First-principles data

| Compound | Space group | Functional | Volume [Å3/atom] |
|---|---|---|---|
| MgMnAu2 | Fm-3m | PBEsol | 16.3 |
| NiS6F2 | P-1 | rev-vdW-DF2 | 18.6 |
| LaUAs2 | P4/mmm | PBEsol | 25.6 |
| BaSnO2 | Pmmn | PBEsol | 23.4 |
| MgVI4 | P2/m | rVV10 | 33.4 |
| Ni5Co2Cu4 | Cm | EAM (force field) | 11.3 |
| Sr4Se3Te | Pmmm | MACE-MPA-0 (machine-learned potential) | 32.9 |
| Ca3ZnCd3 | Imm2 | r²SCAN | 27.0 |
| ZrPd2Si2 | I4/mmm | r²SCAN | 15.8 |
| YSc2N | R-3m | SevenNet-0 (machine-learned potential) | 19.5 |
| wurtzite-derived Mg2SbN3 | Cmc21 | r²SCAN | 13.5 |
| La2PtGa | P21/m | r²SCAN | 26.9 |
| Zr2N | I41/amd | PBEsol | 16.0 |
| BaSrRu2Te2O12 | C2 | r2SCAN+rVV10 | 14.6 |
| Y4InSe3 | I4/mmm | r²SCAN | 25.6 |
| Nb6Ag3Hg | Amm2 | HSE06 | 17.9 |